Calculated properties

formula  system  theory  remark  O 1s CLS vs. mean BE inside defect-free a-Al<sub>2</sub>O<sub>3</sub> [eV]
amorphous Al<sub>2</sub>O<sub>3</sub> capped with amorphous HfO<sub>2</sub>  O atom (bonded to 3 Al at 1.79 to 1.89 Å; 7.6 Å from the defect's centre; 2.8 Å into the amorphous Al2O3 from the interface) at interstitial H (charge -1; 2.3 Å into the amorphous HfO2 from the interface) in a stack  r2SCAN ΔSCF on HSE06 geometries  atoms' shifts narrowly missed their lab check; one small model of the interface  -0.35